Calculated properties

## amorphous InGaZnO4 of low density (5.24 g/cm³), Zn atom (neighbours O at 1.93, 1.96, 2.05 and 2.18 Å; nearest metal Ga at 2.78 Å; 3.12 Å from the defect) at interstitial H (charge +1; as a hydroxyl; nearest metals In at 2.6 Å, In at 2.7 Å, Ga at 3.0 Å, Ga at 3.1 Å and Zn at 3.1 Å)
HSE06 ΔSCF on r2SCAN geometries results
remark: not checked against measurements; a learned potential made the glass; without the cell's charged background, about 0.2 eV higher per unit of positive charge
Zn 2p core-level shift (CLS) from the mean Zn binding energy in the pristine film: 0.67 eV

## hydroxylated (101) surface of α-cristobalite SiO$_2$, 4.9 OH nm⁻², all single silanols, reaction O-GaMe2* + H2O + H2O → O-GaMe(OH)* + CH4 + H2O (co-reactant's ligand exchange; following O-H* + GaMe3 → O-GaMe2* + CH4; the grafted Ga is bonded to one O and one OH of the surface), 1.63 nm² simulation cell
transition-state theory on ωB97M-V//r2SCAN+rVV10 with a CCSD(T) cluster correction results
remark: r2SCAN+rVV10 missed its lab check on barriers
log10 of the surface reaction rate constant in s⁻¹, starting from the adsorbed state, at 100 °C: -4.5
log10 of the surface reaction rate constant in s⁻¹, starting from the adsorbed state, at 200 °C: -0.9
log10 of the surface reaction rate constant in s⁻¹, starting from the adsorbed state, at 300 °C: 1.5
log10 of the surface reaction rate constant in s⁻¹, starting from the adsorbed state, at 400 °C: 3.1